Computed values

* monoclinic ZrO2 (space group P21/c), Ti on Zr's site next to Y on Zr's site, charge 0, spin 1/2, about C1 symmetry, nucleus: O with 3 Zr at 2.05 to 2.17 Å, 2.7 Å from the atom with the most spin: HSE06 hybrid DFT (remark: a lower, rearranged state exists) net p spin on the atom (in its PAW sphere) 0.031 electrons
* h-BN (space group P63/mmc), aluminum–beryllium complex (Al_B–Be_B), at the measured lattice, charge 0, spin 1/2, about C1 symmetry, nucleus: N with 2 B at 1.41 Å and 1 Be at 1.55 Å, 2.55 Å from the atom with the most spin: HSE06 hybrid DFT net p spin on the atom (in its PAW sphere) 0.044 electrons
* HfZrO4 (space group Pc), Al on Zr's site next to La on Hf's site, polar orthorhombic phase, Hf and Zr in alternate (001) planes, charge -1, spin 1/2, about C1 symmetry, nucleus: O with 2 Hf at 2.04 to 2.14 Å and 1 Zr at 2.16 Å, 4.6 Å from the atom with the most spin: HSE06 hybrid DFT (remark: this charge is never the stable one) net p spin on the atom (in its PAW sphere) 0.023 electrons
* wurtzite AlN, beryllium–vacancy complex (Be_Al–V_Al), charge -1, spin 3/2, about Cs symmetry, nucleus: N with 3 Al at 1.87 Å, 3.44 Å from the atom with the most spin: HSE06 hybrid DFT (remark: a state with opposed spins is lower; the ground state is unsure) net p spin on the atom (in its PAW sphere) 0.487 electrons